bare Ru(0001), reaction Ru(EtCp)(dmpd) → C14H19Ru* + H* (by C-H scission; Ru(EtCp)(dmpd) = (2,4-dimethylpentadienyl)(ethylcyclopentadienyl)ruthenium) at a full inhibitor layer of acetylacetone (enol) (bound by Hacac → C5H7O2* + ½ H2; 2.5 per nm²), less one molecule per cell,, 1.57 nm² cell | r2SCAN+rVV10 | net Bader charge of the reacting Ru atom at the TS 0.09 e | net Bader charge of the reacting C atom at the TS -0.16 e | net Bader charge of the reacting H atom at the TS -0.07 e
bare Pt(111) slab, reaction Ru(tmm)(CO)3 → Ru(tmm)(CO)2* + CO* (Ru(tmm)(CO)3 = tricarbonyl(trimethylenemethane)ruthenium) at a full inhibitor layer of bis(dimethylamino)dimethylsilane (bound by SiMe2(NMe2)2 → SiC6H17N2* + ½ H2; 1.2 per nm²), less one molecule per cell,, cell footprint 1.67 nm² | r2SCAN+rVV10 | net Bader charge of the reacting Ru atom at the TS 0.69 e | net Bader charge of the reacting C atom at the TS 1.04 e
bare Co(0001) slab, reaction Ru(tmm)(CO)3 → Ru(tmm)(CO)2* + CO* (Ru(tmm)(CO)3 = tricarbonyl(trimethylenemethane)ruthenium) at a full inhibitor layer of aniline (bound by aniline → C6H6N* + ½ H2; 2.0 per nm²), cell footprint 1.47 nm² | r2SCAN+rVV10 (remark: the inhibitors move aside, over an unknown barrier) | net Bader charge of the reacting Ru atom at the TS 0.62 e | net Bader charge of the reacting C atom at the TS 0.60 e
disordered RuO2 layer on Ru(0001), with 3.8 OH per nm² (a model of ruthenium's native oxide), reaction aniline → NHPh* + H* (by N-H scission), 1.57 nm² cell | r2SCAN+rVV10 (remark: one patch of a glass that a learned potential made) | net Bader charge of the reacting Ru atom at the TS 1.36 e | net Bader charge of the reacting O atom at the TS -1.03 e | net Bader charge of the reacting N atom at the TS -1.14 e | net Bader charge of the reacting H atom at the TS 0.60 e